Calculated properties

compound & case & theory & remark & minimum He ion energy to give the threshold recoil [eV] & minimum Ne ion energy to give the threshold recoil [eV] & minimum Ar ion energy to give the threshold recoil [eV] & minimum Kr ion energy to give the threshold recoil [eV] & minimum Xe ion energy to give the threshold recoil [eV] & minimum electron energy to give the threshold recoil [keV] \\
\hline
clean MgO(100) surface & recoil ejection of Mg from the surface, kick 50° from the outward normal at a random open azimuth to the Mg atom, which has 5 Mg-O bonds to the surface and lies 0.04 Å below the highest atom, 1.41 nm² cell at 0 K & r2SCAN molecular dynamics & not checked against measurements; it probably has to squeeze past another atom; from the kinematics of one elastic head-on hit from behind, so not a sputtering threshold & 36.5 & 17.9 & 18.9 & 25.4 & 33.6 & 169 \\
bare β-Si3N4(10-10) & recoil ejection of Si from the surface, kick along the outward normal to the Si atom, which has 4 Si-N bonds to the surface and lies 0.55 Å below the highest atom, 1.32 nm² cell at 0 K & r2SCAN molecular dynamics & not checked against measurements; from the kinematics of one elastic head-on hit from behind, so not a sputtering threshold & 33.9 & 15.2 & 15.3 & 19.7 & 25.5 & 163 \\
rearranged form of fluorinated wurtzite ZnO(10-10), with F & recoil ejection of O from the surface, kick along the outward normal to the O atom, which has 3 O-Zn bonds to the surface and lies 1.73 Å below the highest atom, 1.34 nm² cell at 0 K & r2SCAN molecular dynamics & not checked against measurements; from the kinematics of one elastic head-on hit from behind, so not a sputtering threshold & 11.1 & 7.19 & 8.69 & 13.2 & 18.3 & 49.3 \\
initially bare Mo(100), then modified (added S: 1.3 per nm²) & recoil ejection of S from the surface, kick along the outward normal to the S atom, which has 5 S-Mo bonds to the surface and is outermost, 0.79 nm² cell at 0 K & r2SCAN molecular dynamics & this method missed its lab check on differences between elements' cohesive energies; r2SCAN probably overstates the slab's magnetism; from the kinematics of one elastic head-on hit from behind, so not a sputtering threshold & 18.2 & 7.57 & 7.27 & 8.97 & 11.4 & 95.9 \\
fluorinated rutile SnO2(110), with 4.7 terminal F and 4.7 bridging F per nm² & recoil ejection of O from the surface, kick along the outward normal to the O atom, which has 3 O-Sn bonds to the surface and lies 2.02 Å below the highest atom, 1.29 nm² cell at 0 K & r2SCAN molecular dynamics & not checked against measurements; from the kinematics of one elastic head-on hit from behind, so not a sputtering threshold & 13.7 & 8.90 & 10.8 & 16.3 & 22.7 & 60.5 \\